Calculated properties

According to optB88-vdW//r2SCAN+rVV10, the reaction [C8H18O3P]H* + MoCl5 → [C8H18O3P]MoCl4* + HCl at a full inhibitor layer of octylphosphonic acid (bound by OctPO3H2 → PC8H18O3* + ½ H2; 5.4 per nm²) on pristine W(110) (1.48 nm² periodic slab model) (remark: not checked against measurements; from a constrained structure, not a true saddle; the adsorbed precursor is ionized, so this holds only at about one per cell) has an activation barrier from the adsorbed state of 3.66 eV.
According to transition-state theory on ωB97M-V//r2SCAN+rVV10, the reaction MoH(MeCp)(CO)(NO)* + H2 → MoH2(CO)(NO)* + MeCpH on Si(100)-(2×1), with one H on each dimer atom, carrying the product of Mo(MeCp)(CO)2(NO) → Mo(MeCp)(CO)(NO)* + CO (1.18 nm² cell, gas at 10 Pa) (remark: not checked against measurements; a lower path may exist) has an Arrhenius activation energy referenced to the adsorbed state at 250 °C of 1.54 eV, a log10 of the surface reaction rate constant relative to the adsorbed state, k in s⁻¹, T = 250 °C of -5.8 and a log₁₀ of the forward reaction rate per surface site (s⁻¹) at 250 °C, back reaction ignored of -12.6.
At the HSE06-D3(BJ)//r2SCAN+rVV10 level, the reaction MoH2(C5H5)* + H2 → MoH3* + CpH on hydroxylated monoclinic ZrO2(-111), with 4.5 bridging OH per nm², carrying the product of O-H* + MoCp2H2 → O-MoH2(C5H5)* + CpH (1.33 nm² periodic slab model) (remark: not checked against measurements) shows a reaction energy from the separated reactants to the adsorbed products of 0.13 eV.
At the HSE06-D3(BJ)//r2SCAN+rVV10 level, the reaction RuCp2 → Ru(C5H5)* + C5H5* (opening one of the surface's Si-N bonds; RuCp2 = bis(cyclopentadienyl)ruthenium) on amorphous Si3N4 with 4.3 F and 4.3 NH per nm² (1.16 nm² cell) (remark: r2SCAN+rVV10 missed its lab check on barriers; a higher saddle may lie on the way; crowded by its periodic images; its edge-sharing tetrahedra may be unusually reactive; one patch of a glass that a learned potential made; the saddle covers only part of the step; the slab has a lower form) shows an activation barrier from the adsorbed state of 3.00 eV and an apparent barrier (transition state vs. separated reactants) of 2.23 eV.
According to transition-state theory on optB88-vdW//r2SCAN+rVV10, tricarbonyl(trimethylenemethane)ruthenium adsorbed on a full inhibitor layer of aniline (bound by aniline + OH* → C6H6N* + H2O; 3.3 per nm²) on hydroxylated hexagonal La2O3(0001) slab with a surface OH concentration of 10.0 nm⁻² (10 Pa gas pressure, 1.20 nm² cell) (remark: not checked against measurements; the slab has a lower form; the surface has many forms, and lower ones may exist; with estimated vibrations) has a common logarithm of the fraction of sites occupied by the intact molecule at equilibrium at 250 °C, disregarding reactions of -5.6.
According to transition-state theory on optB88-vdW//r2SCAN+rVV10, MoCl5 adsorbed on a full inhibitor layer of pyridine (bound by pyridine → C5H4N* + ½ H2; 4.2 per nm²), less one molecule per cell, on bare Pt(111) (1.67 nm² cell, gas at 10 Pa) (remark: not checked against measurements; the inhibitors move aside, over an unknown barrier; with estimated vibrations) has a common logarithm of the fraction of sites occupied by the intact molecule at equilibrium at 400 °C, disregarding reactions of -1.5.
At the optB88-vdW//r2SCAN+rVV10 level, the reaction O-H* + Ru(acac)2(CO)2 → O-Ru(acac)(CO)2* + Hacac (Ru(acac)2(CO)2 = bis(acetylacetonato)dicarbonylruthenium) at a full inhibitor layer of acetic acid (bound by AcOH + OH* → C2H3O2* + H2O; 0.7 per nm²) on methylated amorphous SiO2 with 2.8 Si-CH3/nm² and 1.4 OH/nm² (model of SiOCH) (1.45 nm² periodic slab model) (remark: not checked against measurements; from a constrained structure, not a true saddle; one patch of a glass that a learned potential made; the slab may have a lower form; the top may be a constrained point on the way into the layer) shows an apparent barrier (transition state vs. separated reactants) of 0.76 eV and a change in transition-state energy due to the inhibitor (inhibited − uninhibited, most favorable site on each) of 0.79 eV.
At the transition-state theory on optB88-vdW//r2SCAN+rVV10 level, the reaction [C6H5N]H* + MoO2(acac)2 → [C6H5N]MoO2(acac)* + Hacac (MoO2(acac)2 = bis(acetylacetonato)dioxomolybdenum) at a full inhibitor layer of aniline (bound by aniline + OH* → C6H6N* + H2O; 4.5 per nm²), less one molecule per cell, on a-Al2O3 with a surface OH coverage of 7.2 per nm² (10 Pa gas pressure, 1.11 nm² cell) (remark: not checked against measurements; crowded by its periodic images; one patch of a glass that a learned potential made; the slab has a lower form; with estimated vibrations) shows a log10 of the net rate per site in s⁻¹ at 150 °C, for this reaction in the absence of competing ones of -9.7, a log10 of the net rate per site in s⁻¹ at 250 °C, for this reaction in the absence of competing ones of -8.7 and a log10 of the net rate per site in s⁻¹ at 350 °C, for this reaction in the absence of competing ones of -8.0.
At the ωB97M-V//r2SCAN+rVV10 level, 1-octanethiol adsorbed on a-HfO2 with a surface OH coverage of 6.7 per nm² (2.39 nm² periodic slab model) (remark: not checked against measurements; one patch of a glass that a learned potential made) shows a molecular adsorption energy, E(surface + molecule) − E(surface) − E(molecule) of -1.65 eV.
According to transition-state theory on r2SCAN+rVV10, the reaction O-H* + Ru(EtCp)2 → O-Ru(EtCp)* + EtCpH (Ru(EtCp)2 = bis(ethylcyclopentadienyl)ruthenium) at a full inhibitor layer of aniline (bound by aniline + OH* → C6H6N* + H2O; 4.9 per nm²) on hydroxylated wurtzite ZnO(0001), with 5.6 bridging OH per nm² (1.44 nm² cell, gas at 10 Pa) (remark: not checked against measurements; from a constrained structure, not a true saddle; the final products' energy is unknown; the polar slab has an unscreened field; with estimated vibrations) has a log10 of the net rate per site in s⁻¹ at 150 °C, for this reaction in the absence of competing ones of -109.1, a log10 of the net rate per site in s⁻¹ at 250 °C, for this reaction in the absence of competing ones of -88.5 and a log10 of the net rate per site in s⁻¹ at 350 °C, for this reaction in the absence of competing ones of -74.5.
According to transition-state theory on r2SCAN+rVV10, the reaction [C4H9S]* + AlH3(NMe3) → H* + [C4H9S]AlH2(NMe3) (AlH3(NMe3) = trihydrido(trimethylamine)aluminium) at a full inhibitor layer of butanethiol (bound by BuSH → C4H9S* + ½ H2; 5.6 per nm²), less one molecule per cell, on pristine (100) surface of TiN (10 Pa gas pressure, 1.78 nm² cell) (remark: not checked against measurements; from a constrained structure, not a true saddle; the products lie above the transition state; the reference layer relaxed to a lower form; the top may be a constrained point on the way into the layer; with estimated vibrations) has a log10 of the reactive sticking coefficient at 250 °C of -7.7.
At the transition-state theory on rev-vdW-DF2//r2SCAN+rVV10 level, bis(acetylacetonato)dioxomolybdenum adsorbed on bare cubic TaN(100), distorted (1.54 nm² cell) (remark: not checked against measurements; a structure isn't fully relaxed; crowded by its periodic images; its electronic state is in doubt; the adsorbed molecule has a nearly broken bond; the ideal slab's distortion is peculiar to this cell) shows an Arrhenius activation energy of molecular desorption at 250 °C of 7.10 eV, a 150 °C rate constant for desorption as the intact molecule, as log10(k/s⁻¹) of -60.9, a 250 °C rate constant for desorption as the intact molecule, as log10(k/s⁻¹) of -44.7, a 350 °C rate constant for desorption as the intact molecule, as log10(k/s⁻¹) of -33.8 and a 450 °C rate constant for desorption as the intact molecule, as log10(k/s⁻¹) of -25.9.
According to r2SCAN+rVV10, the reaction Si-H* + SiH3Cl → Si-SiH3* + HCl on Si0.5Ge0.5(100)-(2×1), with one H on each dimer atom (1.22 nm² cell) (remark: this method missed its lab check on barriers; one random arrangement of the alloy) has an activation barrier from the adsorbed state of 1.81 eV and an apparent barrier (transition state vs. separated reactants) of 1.54 eV.
According to transition-state theory on r2SCAN+rVV10, the reaction MoCl5 → MoCl4* + Cl* at a full inhibitor layer of butylphosphonic acid (bound by BuPO3H2 → PC4H10O3* + H*; 2.8 per nm²), less one molecule per cell, on wurtzite CoO(0001) with 5.7 bridging OH per nm² (a model of cobalt's native oxide) (1.40 nm² cell, gas at 10 Pa) (remark: not checked against measurements; from a constrained structure, not a true saddle; its electronic state is in doubt; with estimated vibrations) has an Arrhenius activation energy referenced to the adsorbed state at 400 °C of 0.17 eV, a log10 of the prefactor of the reaction from the adsorbed state in s⁻¹ at 400 °C of 13.2, a log10 of the surface reaction rate constant relative to the adsorbed state, k in s⁻¹, T = 400 °C of 11.9 and a log₁₀ of the forward reaction rate per surface site (s⁻¹) at 400 °C, back reaction ignored of 4.1.
At the optB88-vdW//r2SCAN+rVV10 level, the reaction [C4H9S]* + CoCp2 → C5H5* + [C4H9S]Co(C5H5) (CoCp2 = bis(cyclopentadienyl)cobalt) at a full inhibitor layer of butanethiol (bound by BuSH → C4H9S* + ½ H2; 6.1 per nm²) on pristine Co(0001) (1.47 nm² periodic slab model) (remark: not checked against measurements; a structure isn't fully relaxed; an inhibitor lifts off the surface, over an unknown barrier; from a constrained structure, not a true saddle; its electronic state is in doubt) shows an activation barrier from the adsorbed state of 4.76 eV.
At the r2SCAN+rVV10 level, the reaction Ru(chd)(CO)2* + H2 → Ru(chd)(CO)(H2)* + CO (with further changes of bonds) on AlN(0001), with NH2 on three in four of the top Al atoms and NH3 on the rest, carrying the product of Ru(chd)(CO)3 → Ru(chd)(CO)2* + CO (1.00 nm² periodic slab model) (remark: not checked against measurements; a higher saddle may lie on the way; the ligand could probably leave far faster unaided; the polar slab has an unscreened field; the reference surface relaxed to a lower form; the saddle may be that of another motion; the surface rearranged as it relaxed) shows an apparent barrier (transition state vs. separated reactants) of 2.20 eV.
At the rev-vdW-DF2//r2SCAN+rVV10 level, an inhibitor layer of 1-hexene (bound by BuCHCH2 → BuCHCH2*) on pristine Mo(110) (1.54 nm² periodic slab model) (remark: r2SCAN+rVV10 missed its lab check on layers' densities and losses; another form of the layer is likelier) shows a number of molecules per unit area at saturation (until sites run out or further molecules gain over 0.7 eV less than the first) of 3.3 molecules per nm².
At the transition-state theory on optB88-vdW//r2SCAN+rVV10 level, the reaction C8H10N* + H2O → PhNMe2 + OH* at a full inhibitor layer of N,N-dimethylaniline (bound by PhNMe2 → C8H10N* + ½ H2; 1.9 per nm²) on pristine Ru(0001) (10 Pa gas pressure, 1.57 nm² cell) (remark: r2SCAN+rVV10 missed its lab check on layers' densities and losses; a higher saddle may lie on the way) shows an Arrhenius activation energy referenced to the adsorbed state at 250 °C of 0.97 eV, a log10 of the surface reaction rate constant relative to the adsorbed state, k in s⁻¹, T = 250 °C of 1.0, a log10 of the backward rate constant (s⁻¹) at 250 °C of 2.0 and a log10 of the reactive sticking coefficient at 250 °C of -10.4.
At the optB88-vdW//r2SCAN+rVV10 level, H2O adsorbed on a full inhibitor layer of acetic acid (bound by AcOH + OH* → C2H3O2* + H2O; 4.1 per nm²) on native oxide of molybdenum, modeled as amorphous MoO3 with 4.1 OH per nm² (1.46 nm² periodic slab model) (remark: r2SCAN+rVV10 missed its lab check on layers' densities and losses; one patch of a glass that a learned potential made) shows a molecular adsorption energy, E(surface + molecule) − E(surface) − E(molecule) of -0.42 eV.
According to transition-state theory on rev-vdW-DF2//r2SCAN+rVV10, the reaction Hf(NMe2)4 → C8H23HfN4* + H* (by C-H scission; Hf(NMe2)4 = tetrakis(dimethylamido)hafnium) at a full inhibitor layer of octylphosphonic acid (bound by OctPO3H2 → PC8H18O3* + ½ H2; 5.4 per nm²), less one molecule per cell, on pristine Cu(111) (10 Pa gas pressure, 1.48 nm² cell) (remark: not checked against measurements; from a constrained structure, not a true saddle; the final products' energy is unknown; the inhibitors move aside, over an unknown barrier; the reference layer relaxed to a lower form; with estimated vibrations) has a log10 of the net rate per site in s⁻¹ at 150 °C, for this reaction in the absence of competing ones of -61.6, a log10 of the net rate per site in s⁻¹ at 250 °C, for this reaction in the absence of competing ones of -50.8 and a log10 of the net rate per site in s⁻¹ at 350 °C, for this reaction in the absence of competing ones of -43.5.
At the r2SCAN+rVV10 level, H2 adsorbed on amorphous WO3 with 4.1 OH per nm² (a model of tungsten's native oxide), carrying the product of O-H* + MoCp2H2 → O-MoH2(C5H5)* + CpH (1.46 nm² periodic slab model) (remark: not checked against measurements; one patch of a glass that a learned potential made) shows a molecular adsorption energy, E(surface + molecule) − E(surface) − E(molecule) of -0.11 eV.
At the RPBE//r2SCAN+rVV10 level, the reaction Hf(NMe2)4 → Hf(NMe2)3* + NMe2* (Hf(NMe2)4 = tetrakis(dimethylamido)hafnium) on pristine Ir(111) (1.02 nm² periodic slab model) (remark: not checked against measurements) shows a reaction energy from the separated reactants to the adsorbed products of 0.19 eV.
At the transition-state theory on rev-vdW-DF2//r2SCAN+rVV10 level, H2O adsorbed on a full inhibitor layer of butylphosphonic acid (bound by BuPO3H2 → PC4H10O3* + H*; 3.8 per nm²) on bare C54-TiSi2(001) (1.57 nm² cell) (remark: r2SCAN+rVV10 missed its lab check on layers' densities and losses; includes a rearrangement of the surface; the slab has a lower form) shows an Arrhenius activation energy of molecular desorption at 250 °C of 0.60 eV, a 150 °C rate constant for desorption as the intact molecule, as log10(k/s⁻¹) of 9.6, a 250 °C rate constant for desorption as the intact molecule, as log10(k/s⁻¹) of 11.0, a 350 °C rate constant for desorption as the intact molecule, as log10(k/s⁻¹) of 11.9 and a 450 °C rate constant for desorption as the intact molecule, as log10(k/s⁻¹) of 12.6.
At the rev-vdW-DF2//r2SCAN+rVV10 level, MoCl5 adsorbed on a full inhibitor layer of (dimethylamino)trimethylsilane (bound by SiMe3(NMe2) + H* → SiC3H9* + C2H7N; 2.3 per nm²) on hydroxylated rutile SnO2(110) with terminal and bridging OH at 4.7 and 4.7 per nm² respectively (1.29 nm² periodic slab model) (remark: not checked against measurements; sensitive to the slab's thickness) shows a molecular adsorption energy, E(surface + molecule) − E(surface) − E(molecule) of -0.34 eV.
According to transition-state theory on optB88-vdW//r2SCAN+rVV10, (cyclopentadienyl)tris(dimethylamido)hafnium adsorbed on adsorbate-free (010) face of NiSi (Miller indices referred to the Pnma cell with b shortest) (1.13 nm² periodic slab model) (remark: not checked against measurements; the slab has a lower form) has an Arrhenius activation energy of molecular desorption at 250 °C of 1.75 eV, a 150 °C rate constant for desorption as the intact molecule, as log10(k/s⁻¹) of 1.2, a 250 °C rate constant for desorption as the intact molecule, as log10(k/s⁻¹) of 5.2, a 350 °C rate constant for desorption as the intact molecule, as log10(k/s⁻¹) of 7.9 and a 450 °C rate constant for desorption as the intact molecule, as log10(k/s⁻¹) of 9.8.
According to transition-state theory on r2SCAN+rVV10, the reaction MoO2Cl2 → MoOCl2* + O* on pristine Rh(111) (10 Pa gas pressure, 0.99 nm² cell) (remark: this method missed its lab check on sticking probabilities; r2SCAN+rVV10's magnetism here may be an artefact; with estimated vibrations) has a log10 of the prefactor of the reaction from the adsorbed state in s⁻¹ at 250 °C of 13.0 and a log10 of the surface reaction rate constant relative to the adsorbed state, k in s⁻¹, T = 250 °C of 6.1.
At the transition-state theory on rev-vdW-DF2//r2SCAN+rVV10 level, (1-ethyl-1,4-cyclohexadiene)(ethylbenzene)ruthenium adsorbed on (0001) face of 4H-SiC with a single hydrogen atom on every outermost silicon (0.98 nm² periodic slab model) (remark: not checked against measurements; crowded by its periodic images; on the hexagonally stacked one of this polytype's two terraces) shows an Arrhenius activation energy of molecular desorption at 250 °C of 0.62 eV, a 150 °C rate constant for desorption as the intact molecule, as log10(k/s⁻¹) of 10.5, a 250 °C rate constant for desorption as the intact molecule, as log10(k/s⁻¹) of 11.9 and a 350 °C rate constant for desorption as the intact molecule, as log10(k/s⁻¹) of 12.8.
According to transition-state theory on optB88-vdW//r2SCAN+rVV10 (no better than guessing on published processes), the initial uptake of bis(cyclopentadienyl)ruthenium with no inhibitor on TiN(111), with a full layer of NH in the places of the next N versus amorphous SiO2 with 4.1 OH per nm² (precursor pressure at the surface 10 Pa) (remark: r2SCAN+rVV10 missed its lab check on sticking probabilities; first steps on ideal surfaces, not a film's selectivity; one patch of a glass that a learned potential made; the slab has a lower form; this approach missed its lab check on selectivity) has a log₁₀ of the NH-covered TiN-to-SiO2 uptake rate ratio at 150 °C of -15.1, a log₁₀ of the NH-covered TiN-to-SiO2 uptake rate ratio at 250 °C of -12.9 and a log₁₀ of the NH-covered TiN-to-SiO2 uptake rate ratio at 350 °C of -11.4.